First-principles data

r²SCAN gives sulfur substituted for silicon at the coincidence interface between silicon-terminated NiSi2(111) and tantalum-terminated WC-structured TaN(0001) (substituting for Si 1.0 Å from the interface plane, one solute atom per 0.88 nm², matched at 7:12 surface cells, rotated by 10.9°, TaN strained by -1% and -1%) (remark: not checked against measurements; an idealized interface, with no sites tried inside the TaN) a segregation energy relative to a substitutional site in bulk NiSi2 (negative = favorable segregation) of -0.56 eV.